Calculated properties

- bare Cu(111) versus methylated amorphous SiO2 (a model of SiOCH), with 2.8 Si-CH3 and 1.4 OH per nm², initial uptake of bis(cyclopentadienyl)ruthenium after the inhibitor (dimethylamino)trimethylsilane (100 Pa; a layer with a one-molecule gap in each cell wherever it stays, which leaves SiOCH with none), P_prec = 10 Pa: transition-state theory on r2SCAN+rVV10 (no better than guessing on published processes) (remark: this method missed its lab check on sticking probabilities; first steps on ideal surfaces, not a film's selectivity; one patch of a glass that a learned potential made; the slab may have a lower form; this approach missed its lab check on selectivity; uptake on Cu(111) may be too high; uptake on SiOCH may be too low) log10[uptake rate on Cu(111) / uptake rate on SiOCH] at 150 °C 18.2, log10[uptake rate on Cu(111) / uptake rate on SiOCH] at 250 °C 14.0, log10[uptake rate on Cu(111) / uptake rate on SiOCH] at 350 °C 11.1